Task: estimate the RPBE//rev-vdW-DF2 result for CH3CHI adsorbed on Ru(0001) precovered with 5.9 CH3 per nm² (1.02 nm² cell) (remark: the same calculation in rev-vdW-DF2 missed its lab check on clean surfaces; an adsorbed state may be short-lived).
Answer: energy of formation from CH4(g), HI(g) and H2(g) 2.71 eV and ΔΔE_ads vs. clean surface (positive = weaker binding) -0.61 eV

Q: What does r²SCAN+rVV10//rev-vdW-DF2 give for OH on MeCp-covered Rh(211) (MeCp coverage 1.7 nm⁻²) (1.78 nm² cell) (remark: the same calculation in rev-vdW-DF2 missed its lab check on clean surfaces; the layer has a lower arrangement that the search missed; the slab's lower magnetic state isn't used)?
A: The formation energy (reference species: H2O(g), H2(g)) is -0.74 eV.

Task: estimate the rev-vdW-DF2 result for WCl adsorbed on Si-terminated tetragonal WSi2(112) precovered with 12.1 Si per nm² (1.24 nm² cell) (remark: this method missed its lab check on clean surfaces).
Answer: E_f [reference phases: W(s), HCl(g), H2(g)] -0.85 eV and ΔΔE_ads vs. clean surface (positive = weaker binding) 0.20 eV

Q: What does RPBE//rev-vdW-DF2 give for SiH3 on CH2CHCH2-covered, Si-terminated NiSi2(111) (CH2CHCH2 coverage 5.2 nm⁻²) (1.15 nm² cell) (remark: the same calculation in rev-vdW-DF2 missed its lab check on clean surfaces; the surface itself rearranges; the layer has a lower arrangement that the search missed; the search may have missed a lower arrangement of the layer)?
A: The formation energy (reference species: SiH4(g), H2(g)) is 0.71 eV and the ΔΔE_ads vs. clean surface (positive = weaker binding) is 1.00 eV.

Task: estimate the optB88-vdW//rev-vdW-DF2 result for CH2 on Al-terminated NiAl(100) (remark: the same calculation in rev-vdW-DF2 missed its lab check).
Answer: formation energy (reference species: CH4(g), H2(g)) -0.01 eV

Task: estimate the optB88-vdW//rev-vdW-DF2 result for the SiHCl adsorbate on the Co/Si-terminated CoSi(100) slab with a pre-existing Si adlayer of 13.7 atoms nm⁻² (1.17 nm² cell) (remark: the same calculation in rev-vdW-DF2 missed its lab check on clean surfaces).
Answer: energy of formation from SiH4(g), HCl(g) and H2(g) -1.27 eV and ΔΔE_ads vs. clean surface (positive = weaker binding) 0.40 eV

Q: What does optB88-vdW//rev-vdW-DF2 give for Ir(CH2CCH2)(CO)3 adsorbed on Ir(111) precovered with 6.2 CH3C per nm² (1.61 nm² cell) (remark: the same calculation in rev-vdW-DF2 missed its lab check on clean surfaces; an adsorbed state may be short-lived)?
A: The energy of formation from Ir(s), CH4(g), H2O(g) and H2(g) is 7.85 eV and the ΔΔE_ads vs. clean surface (positive = weaker binding) is 2.03 eV.

Task: estimate the RPBE//rev-vdW-DF2 result for CHC on η2-CuAl(001), Al/Cu termination, axes chosen so that b < c < a (remark: the same calculation in rev-vdW-DF2 missed its lab check).
Answer: formation energy (reference species: CH4(g), H2(g)) 4.03 eV